First-principles data

compound  space group  method  result
BGe2La2Ru2  #12  r2SCAN meta-GGA  permittivity at 633 nm (ε1) 9.1; permittivity at 633 nm (ε2) 17
CoHf2Mn3  #166  r2SCAN meta-GGA  theoretical band gap 0.00 eV